Simulation summary

amorphous Ga-Zn oxide (Ga:Zn = 5:1), Ga atom (bonded to 5 O; 3.26 Å from the defect) at interstitial H (charge -1; as H on metal; nearest metals Ga at 1.7 Å, Ga at 1.9 Å, Ga at 2.7 Å, Ga at 3.3 Å and Ga at 3.4 Å) | HSE06 on r2SCAN geometries (remark: such values missed their lab check; a learned potential made the glass; usually not the lowest form at this charge) | C_Q (e²qQ/h) of ⁷¹Ga -9.2 MHz
amorphous In-Ga-Zn-O (In:Ga:Zn = 1:3:2), Ga atom (bonded to 4 O; 3.60 Å from the defect) at an O vacancy holding one H (charge -1; as H on metal; the missing O was bonded to 2 Ga and 1 Zn; nearest metals Ga at 1.6 Å, Zn at 1.7 Å, Ga at 1.9 Å, Ga at 2.9 Å and Zn at 3.4 Å) | r2SCAN meta-GGA (remark: such values missed their lab check; a learned potential made the glass; it may ionize in a larger cell; metals trap two of the electrons, and in HSE06 such forms are almost never as stable as charge +1) | C_Q (e²qQ/h) of ⁷¹Ga 18.8 MHz | electric-field-gradient (EFG) asymmetry η 0.53
amorphous In-Ga-Zn oxide (In:Ga:Zn = 3:2:1), Ga atom (bonded to 5 O; 3.58 Å from the defect) at interstitial H (charge -1; as H on metal; nearest metals In at 1.8 Å, Ga at 2.0 Å, Zn at 2.0 Å, Ga at 2.8 Å and Ga at 3.1 Å) | LAK on r2SCAN geometries (remark: such values missed their lab check; a learned potential made the glass; usually not the lowest form at this charge) | C_Q (e²qQ/h) of ⁷¹Ga 22.1 MHz
amorphous In-Ga oxide (In:Ga = 1:2), Ga atom (bonded to 5 O; 3.92 Å from the defect) at an O vacancy (charge 0; the missing O was bonded to 2 In and 1 Ga; nearest metals In at 1.8 Å, Ga at 1.8 Å, In at 2.5 Å, Ga at 3.6 Å and Ga at 3.6 Å) | HSE06 on r2SCAN geometries (remark: such values missed their lab check; a learned potential made the glass) | C_Q (e²qQ/h) of ⁷¹Ga 17.1 MHz
amorphous In-Ga-Zn oxide (In:Ga:Zn = 2:3:1), Ga atom (bonded to 5 O at 1.85 to 2.09 Å), defect-free, quenched sample 7 | r2SCAN meta-GGA (remark: such values missed their lab check; a learned potential made the glass) | C_Q (e²qQ/h) of ⁷¹Ga -22.0 MHz | electric-field-gradient (EFG) asymmetry η 0.54
amorphous In-Ga-O with In:Ga = 1:5, Ga atom (bonded to 5 O; 2.63 Å from the defect) at an O vacancy holding one H (charge -1; as H on metal; the missing O was bonded to 1 In and 2 Ga; nearest metals Ga at 1.6 Å, In at 1.7 Å, Ga at 2.2 Å, Ga at 3.3 Å and In at 3.4 Å) | LAK on r2SCAN geometries (remark: such values missed their lab check; a learned potential made the glass; metals trap two of the electrons, and in HSE06 such forms are almost never as stable as charge +1; includes a lasting rearrangement of the glass) | C_Q (e²qQ/h) of ⁷¹Ga 15.8 MHz
glassy Ga$_{2}$O$_{3}$, Ga atom (bonded to 4 O at 1.80 to 1.90 Å) (the lower in coupling of 2 such), defect-free, quenched sample 8 | HSE06 on r2SCAN geometries (remark: such values missed their lab check; a learned potential made the glass; the sign means little, as η is near 1) | C_Q (e²qQ/h) of ⁷¹Ga 19.4 MHz
amorphous Ga-Zn oxide (Ga:Zn = 2:1), Ga atom (bonded to 4 O; 3.44 Å from the defect) at an O vacancy with one H 3.6 Å away (charge -1; as H on metal; the missing O was bonded to 2 Ga and 1 Zn; the metals nearest to the vacant site are Ga at 1.5 Å, Ga at 1.6 Å, Zn at 2.1 Å, Ga at 3.2 Å and Ga at 3.2 Å) | LAK on r2SCAN geometries (remark: such values missed their lab check; a learned potential made the glass; metals trap two of the electrons; includes a lasting rearrangement of the glass) | C_Q (e²qQ/h) of ⁷¹Ga -17.8 MHz